Computed values

Crystal, Case, Functional, Remark, C-O bond distance [Å], C-W bond distance [Å], Vertical position with respect to the top non-H surface atom prior to adsorption [Å]
"fluorinated monoclinic HfO2(-111), with 18.3 F per nm²", "C atom (bonded to O and W; one of 6 alike) of intact adsorbed W(CO)6, coverage 0.76 per nm²", r2SCAN+rVV10, "the surface is metastable, as it has a lower form; a bond of the surface opens", 1.14, 2.06, 1.8